DFT results

Q: What does r²SCAN with HSE06 band edges give for a vacancy on the molybdenum sublattice (V_Mo) in Sr2CaMoO6 [P21/c]?
A: The transition level above valence band (+4/+3) is 0.56 eV, the transition level below conduction band (+4/+3) is 3.22 eV, the transition level above valence band (+3/+2) is 1.27 eV, the transition level below conduction band (+3/+2) is 2.51 eV, the transition level above valence band (+2/0) is 2.03 eV and the transition level below conduction band (+2/0) is 1.75 eV.

Q: What does r2SCAN meta-GGA give for the vacancy-zirconium pair (V_Y–Zr_Y) in cubic Y2O3 [Ia-3] (remark: the host may rearrange around Zr_Y–v_Y(+1))?
A: The binding energy (positive if they attract) (Zr_Y(+1) + v_Y(0) → Zr_Y–v_Y(+1)) is 0.35 eV.

Task: estimate the r²SCAN with HSE06 band edges result for a tungsten self-interstitial (W_i) in V2WO8 [Cm] (remark: further charges may be stable).
Answer: transition level above valence band (+6/+5) 2.21 eV and transition level below conduction band (+6/+5) 0.45 eV

Task: estimate the r²SCAN with HSE06 band edges result for Se on Sb's site in MgTa2Ir3Sb3 [Cc] (site 4a at 0.27 0.42 0.75, in the growth that favours it most).
Answer: formation energy with Fermi level at valence band top (charge +1) 1.72 eV and formation energy with Fermi level at valence band top (charge 0) 2.94 eV

Task: estimate the r²SCAN+rVV10 with HSE06 band edges result for a vacancy on the antimony sublattice (V_Sb) in YSbSe3 [P21/m] (in the growth that favours it most).
Answer: formation energy with Fermi level at valence band top (charge +1) 1.84 eV, formation energy with Fermi level at valence band top (charge -2) 2.58 eV and formation energy with Fermi level at valence band top (charge -3) 3.01 eV

Q: What does r²SCAN+rVV10 give for SnGe6Se8 [R-3]?
A: The volume is 25.9 Å³/atom.

Q: What does r²SCAN+rVV10 with HSE06 band edges give for a vacancy on the sulfur sublattice (V_S) in Ge4Se3S [P-1]?
A: The emission width at 300 K (hole capture at charge -1) is 0.33 eV.

Task: estimate the r2SCAN meta-GGA result for the (1 0 0) face of Ca3Cu4Si4 [Immm] (top layer Ca3Cu4Si4, then Ca3Cu4Si4).
Answer: work function 3.82 eV

Q: What does r2SCAN meta-GGA give for the (1 0 1) face of Ni3Pt4Sn [I4/mmm] (top layer half a plane of Ni, then Pt)?
A: The work function is 4.86 eV.

Task: estimate the DD-RSH-CAM result for oxygen-site fluorine (F_O) in Bi(HSeO3)(SeO3) [Cc] (site 4a at 0.22 0.33 0.62) (remark: further charges may be stable).
Answer: transition level above valence band (+1/-1) 3.58 eV and transition level below conduction band (+1/-1) 2.60 eV

Q: What does HSE06 hybrid DFT give for sulfur-site fluorine (F_S) in alpha-AgSbS2 [C2/c] (site 8f at 0.14 0.15 0.7)?
A: The transition level above valence band (+1/0) is 1.40 eV, the transition level below conduction band (+1/0) is 0.72 eV, the transition level above valence band (0/-1) is 1.46 eV and the transition level below conduction band (0/-1) is 0.66 eV.

Q: What does r2SCAN meta-GGA give for the (10-10) face of Nd3NiGaS7 [P63] (top layer half a plane of Ni, then 2 S, from the bulk band edges) (remark: 4f levels left out)?
A: The ionization energy is 5.80 eV.